| Formula | Space group | expt. | Functional | Result |
|---|---|---|---|---|
| CaSi2P2F2 | P3m1, No. 156 | - | r2SCAN+rVV10 | shear modulus G 33 GPa; Young modulus 80 GPa |
| CdI2-type HfSe2 | - | density = 7.46 g/cm³ | r2SCAN+D3 | ρ 7.38 g/cm³; energy relative to competing phases -213 meV atom⁻¹ |